Calculated properties

crystal & symmetry & case & method & remark & result \\
\hline
CoCl$_2$ bulk & R-3m & etch reaction CoCl2(s) + Hhfac(g) → CoCl(hfac)(g) + HCl(g) & HSE06-D3(BJ)//r²SCAN+rVV10 & only r2SCAN+rVV10 has a lab check's verdict & overall reaction energy, normalized per atom removed 2.08 eV \\
amorphous Si$_3$N$_4$, surface groups: 4.3 NH$_2$/nm² + 4.3 NH/nm² & - & inhibitor layer of 1,2-ethanedithiol (bound by ethanedithiol + NH2* → C2H5S2* + NH3), 1.16 nm² supercell & HSE06-D3(BJ)//r²SCAN+rVV10 & r2SCAN+rVV10 missed its lab check on layers' densities and losses; one patch of a glass that a learned potential made; the slab has a lower form; this layer may not form & θ$_{sat}$, until sites run out or further molecules gain over 0.6 eV less than the first 3.4 molecules per nm² \\
gas-phase reaction Si(OiPr)4 → Si(OH)(OiPr)3 + propene & - & - & PBE0-D3(BJ) & - & magnitude of the imaginary frequency at the transition state 1589 cm-1; C···H separation in the TS structure for the bond undergoing scission 1.274 Å; O···C separation in the TS structure for the bond undergoing scission 2.112 Å; R$_{TS}$(O-H) for bond formation 1.412 Å \\
CaPdPb & P-62m & r2SCAN structure & HSE06 & - & resistivity–mean free path product for transport along a, constant-λ approximation 23.0 ×10⁻¹⁶ Ω m²; c-axis ρ₀λ figure of merit in the constant-mean-free-path approximation 16.9 ×10⁻¹⁶ Ω m²; constant-mean-free-path ρλ (harmonic mean over the three principal axes) 20.5 ×10⁻¹⁶ Ω m² \\
monoclinic InGaZnO$_4$ & P2/m & Re$_{Ga}$ center, Ga and Zn ordered in rows, charge +3, spin 1/2, about Cs symmetry, nucleus: Ga with 4 O at 1.84 to 1.93 Å, 3.29 Å from the atom with the most spin & PBEsol on HSE06 geometries & the isotropic part lacks core polarization & isotropic hyperfine parameter a(⁶⁹Ga) 145 MHz; axial hyperfine coupling constant b of ⁶⁹Ga (with A∥ = a + 2b) 3.95 MHz \\
cubic Al$_3$Sc & Pm$\bar{3}$m & Co$_{Sc}$ center & PBEsol on r²SCAN geometries & not checked against measurements & dissolution energy of Co with elemental bulk Co and Sc as reference states 2.25 eV \\
bare (0001)-oriented ruthenium surface & - & C atom (bonded to 2 H, C and Ga, and to Ru of the surface; one of 3 alike) of intact adsorbed GaEt3, adsorbed at an areal density of 0.99/nm² & PBEsol ΔSCF on r²SCAN+rVV10 geometries & not checked against measurements; at best metastable, as a reacted form is lower & core-level C 1s binding-energy shift (relative to C bonded to 2 H, C and Ga in gaseous GaEt3, after adding the adsorbate-free surface's work function) -0.83 eV \\
Pt (111), bare & - & reaction Hf(NMe2)4 → Hf(NMe2)3* + NMe2* (Hf(NMe2)4 = tetrakis(dimethylamido)hafnium) at a full inhibitor layer of 3-hexyne (bound by hexyne → C6H9* + ½ H2; 3.0 per nm²), 1.67 nm² slab cell, gas phase at 10 Pa & transition-state theory on r²SCAN+rVV10 & not checked against measurements; from a constrained structure, not a true saddle; the final products' energy is unknown; with estimated vibrations & lg(r$_{net}$ / s⁻¹) per site, competing pathways excluded, T = 150 °C -52.5; lg(r$_{net}$ / s⁻¹) per site, competing pathways excluded, T = 250 °C -43.9; lg(r$_{net}$ / s⁻¹) per site, competing pathways excluded, T = 350 °C -38.0 \\
α-GeSe & - & Li$_{Ge}$ center, at the chemical-potential limit giving the lowest formation energy, Δμ(Li) = -2.04 eV, Δμ(Ge) = 0 eV (elemental references) & r²SCAN+rVV10 with HSE06 band edges + a hydrogenic model with r²SCAN's band mass & not checked against measurements & energy of formation for net charge 0 with the electron chemical potential at the VBM 0.92 eV \\
gas-phase dissociative ionization e⁻ + SiH2(NHtBu) → SiH2⁺ + NHtBu + 2 e⁻ & - & - & B2GP-PLYP-D3(BJ)//ωB97X-D3(BJ) & not checked against measurements & 0 K thermochemical threshold energy 12.20 eV \\
α-cristobalite SiO$_2$(101) slab with single (Q3) silanols at a coverage of 4.9 nm⁻² & - & N atom (in C8H24N4Ta; bonded to 2 C and Ta; accepting an H bond from O; one of 4 alike) of the adsorbed product of the step O-H* + Ta(NMe2)5 → O-Ta(NMe2)4* + HNMe2, adsorbed at an areal density of 0.61/nm² & r²SCAN on r²SCAN+rVV10 geometries & the product may have lower forms & Bader atomic charge q(N) in the electronic ground state -1.28 e; Bader charge of N with the core hole (hole charge included) -1.20 e; extra electrons in the adsorbate's Bader volumes with the core hole relative to the ground state (overestimate of charge transfer) 0.12; range of initial-state N 1s core-level shifts among like atoms (max − min) 0.40 eV \\
4H-SiC & P6$_3$mc & Pt$_{C}$ center, 4H, C(k) site, q = +2, defect concentration 1×10²⁰ cm⁻³, free-carrier scattering neglected & HSE06 (partly with r²SCAN force constants) + T-matrix and Boltzmann transport & the same calculation in r2SCAN missed its lab check on dopants that give free carriers; the defect's scattering is probably a little low; from a small supercell, whose images affect the defect strongly & mode-averaged phonon-defect scattering rate at ν = 2 THz 17 ns⁻¹; mode-averaged phonon-defect scattering rate at ν = 3 THz 670 ns⁻¹; mode-averaged phonon-defect scattering rate at ν = 4 THz 98 ns⁻¹; mode-averaged phonon-defect scattering rate at ν = 6 THz 51 ns⁻¹; mode-averaged phonon-defect scattering rate at ν = 8 THz 120 ns⁻¹; mode-averaged phonon-defect scattering rate at ν = 12 THz 170 ns⁻¹ \\